DFT results

Calculations on antipolar orthorhombic Pbca HfO2 (coherent with the (101) plane of the polar phase at -1% biaxial strain, in its own most stable orientation) with DFT (LDA) (remark: not checked against measurements) yield a min(apc, bpc, cpc) of 4.928 Å, a second-longest pseudocubic lattice parameter of 4.990 Å and a largest of the three pseudocubic cell lengths of 5.169 Å.